Formula	Space group	Case	Theory	Remark	Result	expt.
Pd4Se	P-42_1c	(001)-oriented surface, 8.5 Å film	r2SCAN	doubtful: it includes the strain energy of another functional's geometry	surface energy 1.25 J/m2	-
BrClTi	P4/nmm	(100)-oriented surface, 9.2 Å film	PBE	-	mean distance to the nearest neighbour 2.622 Å; distance between the film's outermost nuclei 7.761 Å; shortest distance between two atoms 2.523 Å	-
scheelite-type AgO4Re	-	neutral silver vacancy defect, 24-atom cell, from the pure elements	SevenNet-0 (machine-learned potential)	-	formation energy 0.73 eV	-
ferroelectric LiTaO3	R3c	(11-20) surface, 10.3 Å film	PBE0@PBE	-	ionization energy 8.41 eV	-
C2HfTa	R-3m	neutral tantalum vacancy defect, 28-atom cell, from the pure elements	PET-MAD-S 1.6 (machine-learned potential)	-	formation energy 5.96 eV	-
CrLi3O4	Pmn2_1	-	PBEsol	-	largest spin moment on one atom 0.902 μB	-
Co	-	slab model of the (001) surface, about 10 Å thick, with Pt for the outermost Co	rVV10	doubtful	density of states within about 0.2 eV of the Fermi level 1.241 states/eV per atom; spin polarisation near the Fermi level -56.60 %; largest spin moment on one atom 1.660 μB	-
CdCuO8SSe	Cm	-	LDA	-	density of states within about 0.4 eV of the Fermi level 0.249 states/eV per atom; spin polarisation near the Fermi level -55.18 %; largest spin moment on one atom 0.551 μB	-
Al2CoNi2Ti	Amm2	(010)-oriented surface, 4.1 Å film	PBEsol	-	surface energy 1.98 J/m2	-
CuPt-ordered InP0.5As0.5	R3m	-	r2SCAN	-	lattice constant a 4.244 Å; lattice constant c 20.81 Å	-
heazlewoodite (Ni3S2)	-	(0001)-oriented surface, 9.3 Å film	r2SCAN	-	work function 5.33 eV	-
NbO5Ta	Pmn2_1	(100)-oriented surface, 9.6 Å film	HSE06	-	calculated band gap 3.51 eV	-
CdO6Sn3Zn2	Cm	-	LDA	doubtful: it includes the strain energy of another functional's geometry	energy of mixing from CdSnO2 and ZnSnO2 in the Cm structure 10.25 meV/atom	-
HfS2Se2Sn	P1	-	HSE06	-	calculated band gap 0.45 eV	-
w-AlN	-	(10-10)-oriented surface, 8.1 Å film	HSE06@PBE	-	calculated band gap 3.75 eV	bulk AlN (P63mc): band gap 6.28 eV
CoPW	Pnma	(010)-oriented surface, 3.8 Å film	PBE	-	density of states within about 0.2 eV of the Fermi level 1.040 states/eV per atom	-
ordered InAl0.5Ga0.5MgO4	Pm	-	PBE	-	energy of mixing from InGaMgO4 and InAlMgO4 in the R3m structure -0.668 meV/atom	-
AgMg	R-3m	(10-10)-oriented surface, 5.2 Å film	PBE	doubtful	density of states within about 0.2 eV of the Fermi level 0.429 states/eV per atom	-
Co2NiSi6	P-3m1	neutral nickel-on-silicon antisite defect (next to 1 Co and 3 Ni), 36-atom cell	PW91	-	density of states within about 0.4 eV of the Fermi level 0.359 states/eV per atom	-
MnP	Pnma	(100)-oriented surface, 10.4 Å film	PBE	doubtful	work function 4.81 eV	-
AuBiCuSn	P3m1	neutral tin-on-copper antisite defect, 36-atom cell	PBE	-	mean outward shift of the defect site's first shell of neighbours 0.177 Å; largest shift of a host atom 0.216 Å	-
sphalerite SeZn	-	neutral selenium vacancy defect, 32-atom cell, Zn-rich	PBEsol	-	formation energy 2.38 eV	-
ordered K0.4Na0.6Cl	I4/mmm	(100)-oriented surface, 6.3 Å film	PBEsol	-	electron affinity 1.76 eV	-
ordered Hf0.5Zr0.5O2	P2_1	-	PBEsol	-	volume 11.1 Å³/atom	-